At the r2SCAN+rVV10 level, RbTi₄TaO₂N₄ (P6₃/mmc) shows a K0 of 230 GPa.
According to r2SCAN+rVV10, BiSbS3 (Pnma) has a K0 of 34 GPa.
According to PBEsol, Zr₃TaN₄ (P4/mmm) has a K0 of 289 GPa.
At the r2SCAN level, SrIn₂O₄ (Fd3̄m) shows a K0 of 129 GPa.